Task: estimate the transition-state theory on ωB97M-V//r²SCAN+rVV10 result for the reaction [C2H3O2]* + HfCl4 → Cl* + [C2H3O2]HfCl3 at a full inhibitor layer of acetic acid (bound by AcOH + NH2* → C2H3O2* + NH3; 4.3 per nm²), less one molecule per cell, on amorphous Si3N4 with surface densities of 4.3 NH2 and 4.3 NH per nm² (1.16 nm² surface unit cell, gas-phase pressure of 10 Pa) (remark: not checked against measurements; its edge-sharing tetrahedra may be unusually reactive; one patch of a glass that a learned potential made; the slab has a lower form; with estimated vibrations).
Answer: log10 of the site-normalised net rate (s⁻¹) at 150 °C, parallel reactions not considered -15.6, log10 of the site-normalised net rate (s⁻¹) at 250 °C, parallel reactions not considered -10.1 and log10 of the site-normalised net rate (s⁻¹) at 350 °C, parallel reactions not considered -6.4

Q: What does CCSD(T)//PBE0-D3(BJ) give for the gas-phase reaction Ir(Me-amd)(CO)2 + NH3 → Ir(NH2)(CO)2 + HMe-amd (Me-amd: N,N'-dimethylacetamidinato) (remark: not checked against measurements)?
A: The ΔH_rxn at 298 K is 126.0 kJ/mol.

Q: What does r²SCAN+rVV10//rev-vdW-DF2 give for CHOH adsorbed on Ru(0001) precovered with 1.9 (Cp) per nm² (1.59 nm² cell) (remark: the same calculation in rev-vdW-DF2 missed its lab check on clean surfaces; an adsorbed state may be short-lived)?
A: The energy of formation from CH4(g), H2O(g) and H2(g) is 1.26 eV.

Task: estimate the r²SCAN with HSE06 band edges result for Si on Sc's site in cubic Sc2O3 in Ia-3 (on the 24d site with 6 O neighbours at a mean 2.12 Å, with the pure elements as reservoirs) (remark: not checked against measurements).
Answer: defect formation energy at mid-gap 3.29 eV and stable charge state q at midgap EF 1 e

Task: estimate the r²SCAN result for the magnesium–carbon complex (Mg_{Hf}–C_{O}) in monoclinic HfO2 in P21/c (O site (3 × Hf, 2.04–2.14 Å), q = +2) (remark: such values missed their lab check).
Answer: initial-state O 1s BE shift vs. pristine bulk (one atom, 3.2 Å from defect center) 0.37 eV, initial-state O 1s BE shift vs. pristine bulk (one atom, 3.3 Å from defect center) 0.03 eV, O 1s BE shift vs. the defect-free crystal in the initial-state approximation (single atom 3.5 Å from the defect centre, 3rd highest in value of 3 environments at this distance) 0.34 eV, O 1s BE(defective) − BE(pristine), initial state only, single atom, 2nd highest value of 3 kinds of site at 3.5 Å from the defect centre 0.43 eV, initial-state O 1s core-level binding-energy shift relative to the perfect crystal (single atom 3.5 Å from the defect center, highest value among 3 inequivalent sites at that distance) 0.54 eV and initial-state O 1s BE shift vs. pristine bulk (one atom, 4.0 Å from defect center) 0.70 eV

Q: What does r²SCAN+rVV10 give for the reaction [C5H7O2]* + MoOF4 → F* + [C5H7O2]MoOF3* at a full inhibitor layer of acetylacetone (enol) (bound by Hacac → C5H7O2* + ½ H2; 3.3 per nm²) on clean (110) facet of Mo (1.54 nm² supercell) (remark: not checked against measurements; from a constrained structure, not a true saddle)?
A: The ΔE‡ relative to the separated reactants is -0.59 eV.

Q: What does CCSD(T)//ωB97X-D3(BJ) give for the gas-phase dissociative electron attachment e⁻ + Si(OH)(OtBu) → Si(OH) + OtBu⁻ (remark: not checked against measurements)?
A: The thermochemical threshold Eth(0 K) is 3.04 eV.

Task: estimate the G0W0@r²SCAN result for a-InGaZnO_x (In:Ga:Zn = 3:2:1) (remark: a learned potential made the glass; larger cells give narrower gaps).
Answer: calculated bandgap with tail states included 2.80 eV

Task: estimate the HSE06 ΔSCF on r²SCAN geometries result for an O atom (neighbours Ga at 1.98 Å (which has 5 O), Ga at 2.04 Å (5 O), Zn at 2.11 Å (4 O), In at 2.15 Å (5 O); 2.53 Å from the defect) at an O vacancy holding one H (charge +1; as H on metal; the missing O was bonded to 1 In, 1 Ga and 1 Zn; nearest metals Zn at 1.7 Å, In at 2.1 Å, Ga at 2.5 Å, Ga at 3.0 Å and Zn at 3.6 Å) in amorphous In-Ga-Zn oxide (In:Ga:Zn = 2:1:1) (remark: not checked against measurements; a learned potential made the glass; includes a lasting rearrangement of the glass; without the cell's charged background, about 0.2 eV higher per unit of positive charge).
Answer: O 1s BE shift vs. mean O BE of the defect-free film 0.37 eV

Task: estimate the HSE result for an O vacancy near the interface of orthorhombic Hf0.5Zr0.5O2(100) on amorphous SiO2 (5.0 Å into the amorphous SiO2 from interface 1, total charge 0, reaction: Si-Si + H2O → Si-OH + H-Si) (remark: one path at one site in one model; may include a change elsewhere in the stack; not checked against measurements).
Answer: ETS − E(site⁰) − E(H2O, gas) 1.18 eV

Q: What does ωB97M-V without VV10//ωB97X-D3(BJ) give for gaseous Sb(CF3)2 (name: bis(trifluoromethyl)antimony) (remark: not checked against measurements)?
A: The mean static electronic polarisability is 10.7 Å3.

Task: estimate the r²SCAN result for an O atom (bonded to 3 In and 1 Zn; 3.26 Å from the defect) at interstitial H (charge -1; as a hydroxyl; nearest metals In at 2.6 Å, Ga at 2.7 Å, In at 2.7 Å, In at 3.1 Å and Zn at 3.2 Å) in amorphous In-Ga-Zn oxide (In:Ga:Zn = 10:1:1) (remark: such values missed their lab check; a learned potential made the glass; metals trap two of the electrons, and in HSE06 such forms are almost never as stable as charge +1; includes a lasting rearrangement of the glass).
Answer: ¹⁷O quadrupole coupling constant (C_Q) 1.85 MHz and EFG asymmetry parameter η 0.67

Task: estimate the r²SCAN result for an O atom (bonded to 3 In and 1 Zn; 3.64 Å from the defect) at interstitial H (charge -1; as a hydroxyl; nearest metals Zn at 2.4 Å, In at 2.5 Å, In at 2.6 Å, In at 2.9 Å and In at 3.1 Å) in a-In–Ga–Zn–O with cation ratio In:Ga:Zn = 5:1:3 (remark: such values missed their lab check; a learned potential made the glass; it may ionize in a larger cell; metals trap two of the electrons, and in HSE06 such forms are almost never as stable as charge +1; includes a lasting rearrangement of the glass; the sign means little, as η is near 1).
Answer: ¹⁷O quadrupole coupling constant (C_Q) -2.12 MHz and EFG asymmetry parameter η 0.94

Q: What does r²SCAN give for Ir in Fm-3m (in compression along [100], other stresses relaxed)?
A: The initial modulus of elasticity is 492 GPa.

Task: estimate the r²SCAN result for an O atom (bonded to 1 In, 1 Ga and 2 Zn; 2.56 Å from the defect) at interstitial H (charge -1; as H on metal; nearest metals Zn at 1.6 Å, Ga at 2.2 Å, Zn at 2.7 Å, Ga at 2.9 Å and In at 3.0 Å) in amorphous In-Ga-Zn oxide (In:Ga:Zn = 1:3:2) (remark: such values missed their lab check; a learned potential made the glass; usually not the lowest form at this charge; the sign means little, as η is near 1).
Answer: ¹⁷O quadrupole coupling constant (C_Q) -2.52 MHz and EFG asymmetry parameter η 0.95

Task: estimate the scalar-relativistic r²SCAN result for an isolated Rh⁰–I⁰ atom pair (spin-polarized (unrestricted), lowest state found).
Answer: S² expectation value at an internuclear distance of 0.35 Å 2.01, S² expectation value at an internuclear distance of 0.4 Å 2.01, S² expectation value at an internuclear distance of 0.45 Å 2.01, S² expectation value at an internuclear distance of 0.5 Å 1.00, S² expectation value at an internuclear distance of 0.6 Å 0.00 and S² expectation value at an internuclear distance of 0.7 Å 0.00

Task: estimate the PBEsol + Boltzmann transport with a constant mean free path result for Sc2Au2Sn in P4/mbm (crystal structure from r2SCAN) (remark: not checked against measurements).
Answer: three-axis average of the transverse orbital MR at a field-mean free path product of 100 T nm 1.3 %, three-axis average of the transverse orbital MR at a field-mean free path product of 1000 T nm 42 %, orbital Δρ∥/ρ0 averaged over three axes at Bℓ = 100 T·nm 0.70 % and orbital Δρ∥/ρ0 averaged over three axes at Bℓ = 1000 T·nm 14 %

Q: What does PBE0-D3(BJ)//ωB97X-D3(BJ) give for the gas-phase dissociative ionization e⁻ + HfMeCl2 → HfCl2 + CH3⁺ + 2 e⁻ (remark: not checked against measurements)?
A: The thermochemical threshold Eth(0 K) is 13.18 eV.

Q: What does transition-state theory on r²SCAN+rVV10 give for the reaction Si-CH3 + H2O → Si-OH + CH4 of one molecule with one Si-CH3 bond in porous carbon-doped oxide (SiCOH) with a methyl-to-silicon ratio of 2:3 (Si27C18O45H54 supercell) (attack at the Si of one SiO3C1 unit, 1.84 Å bond picked for low final-state energy, leaving C attached to 3 H and 1 Si at 110°, 111° and 111° to this bond) (remark: not checked against measurements; the glass is a bond-switching model; may be several orders of magnitude too high; no tunnelling or back reaction)?
A: The common logarithm of the rate constant in s⁻¹ at T = 25 °C, given a molecule neighboring the bond is -20.5 and the reaction rate per bond at 25 °C in equilibrium with a gas reservoir at 1 bar (log10 of the value in s⁻¹) is -24.4.

Task: estimate the r²SCAN+rVV10 result for a surface Cu atom (bonded to 9 Cu, and to O of the adsorbate; 0.1 Å above the adsorbate-free surface's top heavy atom; one of 2 alike) beside intact adsorbed Hf(OMe)4 on uncovered (111) face of copper (θ = 1.14 nm⁻²).
Answer: shortest Cu–Cu bond length 2.53 angstrom, max. Cu-Cu bond distance 2.60 angstrom and copper–oxygen bond distance to the adsorbate 2.02 angstrom

Task: estimate the CCSD(T)//ωB97X-D3(BJ) result for the gas-phase ion-pair dissociation e⁻ + RuF2Cl → RuFCl⁺ + F⁻ + e⁻ (remark: not checked against measurements).
Answer: thermochemical threshold Eth(0 K) 10.14 eV

Task: estimate the transition-state theory on HSE06-D3(BJ)//r²SCAN+rVV10 result for the reaction SiH3* → SiH2* + H* (decomposition of an adsorbed fragment; the group's H moves to a surface Si atom that is three or more bonds from its site, and its Si atom bonds to a surface Si atom that is two bonds from its site) at the two atoms of one dimer (Si-SiH3 and Si-H) on otherwise clean Si(001)-2×1, with one P atom just under the site (2.36 nm² cell) (remark: r2SCAN+rVV10 missed its lab check on barriers; a bare dimer is flat rather than buckled in some state; a lower path may exist; its electronic state is in doubt).
Answer: log10 of the rate coefficient for crossing the barrier, in s⁻¹, at 400 °C 5.9, log10 of the rate coefficient for crossing the barrier, in s⁻¹, at 600 °C 7.4, log10 of the rate coefficient for crossing the barrier, in s⁻¹, at 800 °C 8.4 and log10 of the rate coefficient for crossing the barrier, in s⁻¹, at 1000 °C 9.1

Task: estimate the r²SCAN+rVV10 result for Ruddlesden-Popper Sr3Ti2O7 with 2 Sr replaced by K and 2 Ti replaced by Ta per 2 formula units (most favorable arrangement found, C2 symmetry, no external stress) (remark: not checked against measurements).
Answer: fraction of O character at the top of the valence band 0.98, proportion of the conduction band edge derived from titanium states 0.66 and proportion of the conduction band edge derived from tantalum states 0.30

Task: estimate the ωB97M-V//ωB97X-D3(BJ) result for the gas-phase dissociative electron attachment e⁻ + Al(dmae) → Al⁻ + dmae (dmae: 2-dimethylaminoethoxo) (remark: not checked against measurements).
Answer: thermochemical threshold Eth(0 K) 5.00 eV